Computed values

LAK run on TiPtAl2 (Fm-3m) finished: magnetic moment = 0.56 Bohr magnetons per atom
DFT (PBEsol) run on LaFeO3 (R-3c), at 8 GPa finished: magnetic moment = 0.54 Bohr magnetons per atom [experiment: LaFeO3 (orthorhombic perovskite, Pnma) at ambient pressure: saturation moment per atom = 0.0088 μB (single crystal, in a saturating field, weak ferromagnetic moment of canted antiferromagnet)]
DFT (r2SCAN) run on CoCuAl2 (P4/mmm) finished: magnetic moment = 0.14 Bohr magnetons per atom
DFT (PBEsol) run on Fe2Ni3Pt3 (Pmmm) finished: magnetic moment = 1.20 Bohr magnetons per atom
PBE+U run on Co2F6Pd (Cmce) finished: magnetic moment = 0.00 Bohr magnetons per atom
WC run on NiPd (R-3m), uniaxially strained by -1.5% along [11-20] finished: magnetic moment = 0.51 Bohr magnetons per atom
RPBE run on CsCl-type MnPd (remark: not the ground state) finished: magnetic moment = 2.23 Bohr magnetons per atom
AM05 run on antiperovskite CMn3Zn, magnetic ordering: ferromagnetic finished: magnetic moment = 1.33 Bohr magnetons per atom [experiment: CMn3Zn (cubic perovskite, Pm-3m): saturation moment per atom = 0.942 μB (ferromagnetic cubic phase, extrapolated from 231 K)]
DFT (r2SCAN) run on CoFe2Ni (P2/m), uniaxially strained by +2% along [010] finished: magnetic moment = 2.02 Bohr magnetons per atom
PBE+U run on K3Mn2O6Y (Pnnm) finished: magnetic moment = 0.00 Bohr magnetons per atom
DFT (PBEsol) run on CrHgS4Sr2 (P4/mmm), strained +1.5% in shear between [001] and [100] finished: magnetic moment = 0.00 Bohr magnetons per atom
DFT (PBEsol) run on tetragonal dimanganese antimonide (P4/nmm) finished: magnetic moment = 0.00 Bohr magnetons per atom [experiment: saturation moment per atom = 0.627 μB (tetragonal)]
DFT (PBEsol) run on cerium monoxide (R3m) (remark: not the ground state) finished: magnetic moment = 0.06 Bohr magnetons per atom
DFT (r2SCAN) run on AlCo4Ge (P-6m2) finished: magnetic moment = 0.92 Bohr magnetons per atom
PBE+U run on Cr2NiO10P2 (P2_1/c) finished: magnetic moment = 0.13 Bohr magnetons per atom
PW91 run on AsCr4LiO8 (Imm2) finished: magnetic moment = 0.00 Bohr magnetons per atom
DFT (r2SCAN) run on RuCo5 (P2/m), +1% uniaxial strain along [010] finished: magnetic moment = 1.71 Bohr magnetons per atom
DFT (LDA) run on MoSe4V, sheet finished: magnetic moment = 0.00 Bohr magnetons per atom
PBE+D3(BJ) run on Nb3S4Se4V (P-3m1) finished: magnetic moment = 0.06 Bohr magnetons per atom
PBE+U run on Gd2Cu3Ga5 (Ibam) finished: magnetic moment = 0.00 Bohr magnetons per atom
DFT (PBEsol) run on FePtPdNi (R3m), -1% biaxial strain in the (10-10) plane finished: magnetic moment = 1.00 Bohr magnetons per atom
PBEsol+U run on C2FeO6Zn (R-3) finished: magnetic moment = 0.40 Bohr magnetons per atom
DFT (PBEsol) run on Au3Co3Sn2 (P-6m2), (0001) plane strained biaxially by +1.5% finished: magnetic moment = 0.40 Bohr magnetons per atom
DFT (PBE) run on Co2In7La (I4/mmm) finished: magnetic moment = 0.10 Bohr magnetons per atom
DFT (PBEsol) run on S2Se2VW (P3m1) finished: magnetic moment = 0.11 Bohr magnetons per atom
DFT (LDA) run on full-Heusler AlMnNi2, uniaxially strained by +3% along [001] finished: magnetic moment = 0.98 Bohr magnetons per atom
DFT (PBEsol) run on LuMnRh2 (Fm-3m), in the unit cell of MnRh2Ti finished: magnetic moment = 1.03 Bohr magnetons per atom
DFT (LDA) run on Co3Ir (P4/mmm) finished: magnetic moment = 1.09 Bohr magnetons per atom
optB86b-vdW run on fcc nickel finished: magnetic moment = 0.61 Bohr magnetons per atom [experiment: saturation moment per atom = 0.6 μB (bulk)]
AM05 run on HfPtSe6V (P3m1) finished: magnetic moment = 0.00 Bohr magnetons per atom
optB86b-vdW run on Al3Co6TaTi2 (Pmm2), (001) plane strained biaxially by +0.5% finished: magnetic moment = 0.03 Bohr magnetons per atom
hybrid DFT (HSE06) run on O4TiV (Cmmm), in the unit cell of GeTiO4 finished: magnetic moment = 0.17 Bohr magnetons per atom